When orthorhombic Na₄HgAs₂ (space group Immm) is calculated with r²SCAN+rVV10, the V/N is 29.9 Å³/atom.
When cubic calcium thiosilicate (space group Fd3̄m) is calculated with r²SCANh, the V/N is 22.4 Å³/atom.
We ran r2SCAN meta-GGA on tetragonal KH₄BO₄ (space group I4₁/a) and found that its V/N is 9.5 Å³/atom.
When hexagonal RbNi₃S₄ (space group P6/mmm) is calculated with DFT (PBE), the V/N is 23.7 Å³/atom.